With r2SCAN+rVV10, we obtain for pyrite-type CdSe2 a 11 component of the elastic stiffness tensor in Voigt notation of 86.7 GPa, a 12 component of the elastic stiffness tensor in Voigt notation of 47.4 GPa and a 44 component of the elastic stiffness tensor in Voigt notation of 24.6 GPa.

Calculations on Ru5IrGa6 (space group Immm) with r2SCAN yield a 11 component of the elastic stiffness tensor in Voigt notation of 375 GPa, a 12 component of the elastic stiffness tensor in Voigt notation of 176 GPa, a 13 component of the elastic stiffness tensor in Voigt notation of 139 GPa, a 22 component of the elastic stiffness tensor in Voigt notation of 338 GPa, a 23 component of the elastic stiffness tensor in Voigt notation of 177 GPa and a 33 component of the elastic stiffness tensor in Voigt notation of 374 GPa.

With r2SCAN, we obtain for maghrebite (MgAl2(AsO4)2(OH)2·8H2O) a 44 component of the elastic stiffness tensor in Voigt notation of 20.9 GPa, a 55 component of the elastic stiffness tensor in Voigt notation of 30.6 GPa, a 66 component of the elastic stiffness tensor in Voigt notation of 36.0 GPa, a 14 component of the elastic stiffness tensor in Voigt notation of 1.6 GPa, a 15 component of the elastic stiffness tensor in Voigt notation of -0.8 GPa and a 16 component of the elastic stiffness tensor in Voigt notation of 3.7 GPa.

Calculations on Y2SnSe4 (yttrium tin selenide) (space group Fd-3m, no. 227) with r2SCAN+rVV10 yield a 11 component of the elastic stiffness tensor in Voigt notation of 57.8 GPa, a 12 component of the elastic stiffness tensor in Voigt notation of 47.2 GPa and a 44 component of the elastic stiffness tensor in Voigt notation of 5.7 GPa.

Calculations on La4Ga2N (lanthanum gallium nitride) (space group C2/m, no. 12) with r2SCAN yield a 44 component of the elastic stiffness tensor in Voigt notation of 31.1 GPa, a 55 component of the elastic stiffness tensor in Voigt notation of 36.8 GPa, a 66 component of the elastic stiffness tensor in Voigt notation of 31.0 GPa, a 15 component of the elastic stiffness tensor in Voigt notation of 3.7 GPa, a 25 component of the elastic stiffness tensor in Voigt notation of -0.8 GPa and a 35 component of the elastic stiffness tensor in Voigt notation of 5.4 GPa.

Calculations on the Y-Zr-Rh compound Y2ZrRh2 (space group Immm, no. 71) with r2SCAN yield a 44 component of the elastic stiffness tensor in Voigt notation of 23.7 GPa, a 55 component of the elastic stiffness tensor in Voigt notation of 38.8 GPa and a 66 component of the elastic stiffness tensor in Voigt notation of 33.8 GPa.

Calculations on Cu7 Fe1 La6 O20 Sr2 (space group Pm, no. 6) with r2SCAN+U yield a 44 component of the elastic stiffness tensor in Voigt notation of 73.4 GPa, a 55 component of the elastic stiffness tensor in Voigt notation of 81.8 GPa, a 66 component of the elastic stiffness tensor in Voigt notation of 74.2 GPa, a 15 component of the elastic stiffness tensor in Voigt notation of -1.9 GPa, a 25 component of the elastic stiffness tensor in Voigt notation of -0.7 GPa and a 35 component of the elastic stiffness tensor in Voigt notation of -1.6 GPa.

With r2SCAN+rVV10, we obtain for C8H6EuNO8 (space group P-1, no. 2) a 11 component of the elastic stiffness tensor in Voigt notation of 46.6 GPa, a 12 component of the elastic stiffness tensor in Voigt notation of 22.3 GPa, a 13 component of the elastic stiffness tensor in Voigt notation of 21.7 GPa, a 22 component of the elastic stiffness tensor in Voigt notation of 21.1 GPa, a 23 component of the elastic stiffness tensor in Voigt notation of 25.3 GPa and a 33 component of the elastic stiffness tensor in Voigt notation of 107 GPa.

Calculations on CuMnZrS4 (copper manganese zirconium sulfide) (space group Imma, no. 74) with r2SCAN yield a 44 component of the elastic stiffness tensor in Voigt notation of 42.1 GPa, a 55 component of the elastic stiffness tensor in Voigt notation of 37.1 GPa and a 66 component of the elastic stiffness tensor in Voigt notation of 17.1 GPa.

With r2SCAN, we obtain for As4 Ni3 Pd1 Ti1 Zr2 (space group Pm, no. 6) a 44 component of the elastic stiffness tensor in Voigt notation of 78.8 GPa, a 55 component of the elastic stiffness tensor in Voigt notation of 66.3 GPa, a 66 component of the elastic stiffness tensor in Voigt notation of 74.2 GPa, a 15 component of the elastic stiffness tensor in Voigt notation of -6.5 GPa, a 25 component of the elastic stiffness tensor in Voigt notation of 3.4 GPa and a 35 component of the elastic stiffness tensor in Voigt notation of -13.0 GPa.

With r2SCAN, we obtain for NH4AlBP2O8(OH) (space group P21/c) a 11 component of the elastic stiffness tensor in Voigt notation of 138 GPa, a 12 component of the elastic stiffness tensor in Voigt notation of 30.5 GPa, a 13 component of the elastic stiffness tensor in Voigt notation of 42.2 GPa, a 22 component of the elastic stiffness tensor in Voigt notation of 60.3 GPa, a 23 component of the elastic stiffness tensor in Voigt notation of 34.2 GPa and a 33 component of the elastic stiffness tensor in Voigt notation of 166 GPa.

With r2SCAN, we obtain for the La-Ag-Au-Ga compound La4Ag2AuGa (space group R-3m, no. 166) a 11 component of the elastic stiffness tensor in Voigt notation of 87.6 GPa, a 12 component of the elastic stiffness tensor in Voigt notation of 47.3 GPa, a 13 component of the elastic stiffness tensor in Voigt notation of 42.9 GPa, a 33 component of the elastic stiffness tensor in Voigt notation of 94.2 GPa, a 44 component of the elastic stiffness tensor in Voigt notation of 17.9 GPa and a 14 component of the elastic stiffness tensor in Voigt notation of -5.3 GPa.